At the PET-OMat-S (machine-learned potential) level, NiPt2Au9 (C2/m) shows a Voigt–Reuss–Hill shear modulus of 18.29 GPa, a modulus of elasticity (Hill average) of 52.77 GPa, a maximum zone-centre phonon frequency ω_max of the modelled cell of 169.7 cm-1, a PtAu3–NiAu3 mixing energy (R-3m endmembers as reference) of -0.385 meV atom⁻¹, a Poisson's ratio νH in the Hill approximation of 0.443 and a longitudinal sound speed in the polycrystalline material of 3.131 km/s.